| Formula | Space group | Functional | Result |
|---|---|---|---|
| RuCoSb4 | C2/m | r²SCAN | computed bandgap energy 0.00 eV |
| Pb2(BO3)Br | P321 | GGA-PBE | ρ 6.01 g/cm3; E_hull (compound itself excluded from the hull) -33 meV/atom; E_coh per atom 4.91 eV/atom |